Relaxed structures from a DFT study of an ordered monolayer of the amine C4H11N (R-NH2 → RNH2*, R = butyl) on bare Cu2O(111)

They can include metastable forms, forms that only their symmetry keeps from distorting, and reference structures, such as a clean host or a free molecule. Many lattices were held, and may come from another functional. Learned potentials proposed many of the starting structures, and made any amorphous part.

A slab (12 C, 32 Cu, 33 H, 3 N and 16 O atoms), relaxed in rev-vdW-DF2 with the first 24 atoms held:
96
Lattice="0 10.3618 0 -5.9824 0 0 0 0 36" pbc="T T F"
O -2.482 1.739 1
O -5.474 6.92 1
Cu -1.04 2.603 1.627
Cu -4.031 7.784 1.627
Cu -2.604 0.077 1.687
Cu -3.858 2.662 1.716
Cu -5.595 5.258 1.687
Cu -0.867 7.843 1.716
O -5.477 3.472 2.111
O -2.486 8.653 2.111
Cu -2.011 4.684 2.224
Cu -5.002 9.865 2.224
O -0.15 0.395 3.472
O -3.141 5.576 3.472
Cu -5.933 3.676 3.914
Cu -2.941 8.857 3.914
Cu -4.649 1.229 4.211
Cu -1.657 1.218 4.158
Cu -4.649 6.399 4.158
Cu -1.658 6.41 4.211
Cu -3.211 3.872 4.253
Cu -0.219 9.053 4.253
O -3.14 2.11 4.836
O -0.149 7.291 4.836
O -0.232 3.82 5.776
O -3.242 9.028 5.77
Cu -4.722 4.692 6.508
Cu -1.713 4.699 6.517
Cu -3.233 7.313 6.524
Cu -4.725 9.884 6.529
Cu -1.755 9.875 6.547
Cu -0.231 2.109 6.555
Cu -3.181 2.113 6.677
Cu -0.243 7.291 6.676
O -3.222 5.572 7.213
O -0.246 0.366 7.262
O -3.218 2.152 8.522
O -0.351 7.31 8.521
Cu -3.266 0.33 8.922
Cu -4.784 3.081 8.925
Cu -1.662 3.109 8.916
Cu -1.926 8.195 8.936
Cu -0.331 5.518 9.001
Cu -4.797 8.231 9.003
Cu -0.2 0.556 9.12
Cu -3.332 5.505 9.075
O -3.34 9.044 9.749
O -0.223 3.871 9.81
H -0.532 2.022 10.941
N -0.281 1.019 10.993
N -3.624 5.501 10.998
H -4.59 5.155 11.111
H -4.19 1.313 11.299
H -3.622 6.491 11.284
H -2.638 9.25 11.412
H -1.061 0.507 11.471
H -1.659 4.938 11.488
H -2.856 3.651 11.615
H -0.274 8.51 11.709
C -5.054 0.89 11.843
C -2.68 4.718 11.842
H -4.846 10.176 11.968
H -1.461 7.334 12.264
N -2.081 9.408 12.277
C -1.073 8.358 12.461
H -5.298 2.675 13.027
H -2.723 9.428 13.074
C -5.238 1.581 13.191
C -2.795 4.998 13.337
H -4.475 7.823 13.334
H -2.737 6.09 13.503
H -0.232 1.28 13.619
H -0.71 4.557 13.642
H -3.783 4.678 13.719
H -3.153 1.558 13.766
H -5.517 6.475 13.8
C -0.492 8.413 13.869
H -1.782 3.221 14.051
C -1.675 4.317 14.127
C -5.254 7.517 14.06
H -0.222 9.459 14.102
C -4.13 1.27 14.195
H -4.082 0.175 14.35
H -1.278 8.133 14.6
H -4.41 3.05 15.425
C -4.346 1.955 15.543
C -4.691 7.572 15.48
C -1.627 4.736 15.595
H -3.81 6.923 15.598
H -1.457 5.821 15.689
H -4.39 8.599 15.748
H -5.289 1.618 16.006
H -0.815 4.223 16.134
H -2.571 4.5 16.112
H -3.529 1.74 16.249
H -5.444 7.25 16.217

A slab (32 Cu and 16 O atoms), relaxed in rev-vdW-DF2 with the first 24 atoms held:
48
Lattice="0 10.3618 0 -5.9824 0 0 0 0 36" pbc="T T F"
O -2.482 1.739 1
O -5.474 6.92 1
Cu -1.04 2.603 1.627
Cu -4.031 7.784 1.627
Cu -2.604 0.077 1.687
Cu -3.858 2.662 1.716
Cu -5.595 5.258 1.687
Cu -0.867 7.843 1.716
O -5.477 3.472 2.111
O -2.486 8.653 2.111
Cu -2.011 4.684 2.224
Cu -5.002 9.865 2.224
O -0.15 0.395 3.472
O -3.141 5.576 3.472
Cu -5.933 3.676 3.914
Cu -2.941 8.857 3.914
Cu -4.649 1.229 4.211
Cu -1.657 1.218 4.158
Cu -4.649 6.399 4.158
Cu -1.658 6.41 4.211
Cu -3.211 3.872 4.253
Cu -0.219 9.053 4.253
O -3.14 2.11 4.836
O -0.149 7.291 4.836
O -3.32 9.037 5.749
O -0.142 3.839 5.777
Cu -0.244 2.078 6.402
Cu -3.192 7.282 6.385
Cu -4.613 4.697 6.465
Cu -1.6 4.736 6.505
Cu -4.82 9.886 6.463
Cu -1.851 9.91 6.498
Cu -3.064 2.235 6.697
Cu -0.336 7.406 6.692
O -0.336 0.366 7.189
O -3.117 5.568 7.164
O -0.577 7.583 8.549
O -2.924 2.408 8.562
Cu -3.795 6.421 8.727
Cu -5.706 1.247 8.768
Cu -3.291 0.646 9.044
Cu -2.185 8.401 9.027
Cu -1.32 3.225 9.052
Cu -4.464 3.324 9.092
Cu -0.21 5.828 9.052
Cu -5.023 8.499 9.089
O -5.919 4.179 9.768
O -3.564 9.356 9.752
